First-principles data

Within optB88-vdW//rev-vdW-DF2, the reaction SiCl4* → SiCl3* + Cl* on Si-terminated CoSi2(111) precovered with 5.4 Co per nm² (1.12 nm² cell) (remark: the same calculation in rev-vdW-DF2 missed its lab check on clean surfaces' barriers; the program warned about an electronic state; the saddle is mainly another motion than the bond's breaking) is found to have an ETS − EIS, with the adsorbed reactant as initial state of 0.27 eV and a transition-state energy referenced to the vapour-phase reactant of -0.79 eV. the reaction Ru(EtCp)(dmpd)* → Ru(CH3C(CH)CHC(CH2)CH3)(EtCp)* + H* on Ru(10-15) precovered with 5.9 NH per nm² (1.69 nm² cell, dmpd: 2,4-dimethylpentadienyl) was studied in optB88-vdW//rev-vdW-DF2 (remark: the same calculation in rev-vdW-DF2 missed its lab check on clean surfaces' barriers; the layer rearranges into a higher form than its reference, and a lower one may exist; the search may have missed a lower arrangement of the layer), where its ETS − EIS, with the adsorbed reactant as initial state equals 0.20 eV, its transition-state energy referenced to the vapour-phase reactant equals -1.96 eV and its TS energy shift, covered minus clean surface, gas-referenced equals 1.83 eV. the reaction chd* → cyclo[CH2CHCHCHCHCH]* + H* on Mo(110) precovered with 1.7 C6H6 per nm² (1.75 nm² cell, chd: 1,3-cyclohexadiene) was studied in r2SCAN+rVV10//rev-vdW-DF2 (remark: the same calculation in rev-vdW-DF2 missed its lab check on clean surfaces' barriers), where its ETS − EIS, with the adsorbed reactant as initial state equals 0.32 eV. Within rev-vdW-DF2, the reaction Hf(NH3)CpCl* → Hf(NH3)(Cp)* + Cl* on Hf/N-terminated HfN(100) (remark: this method missed its lab check) is found to have an ETS − EIS, with the adsorbed reactant as initial state of 0.50 eV.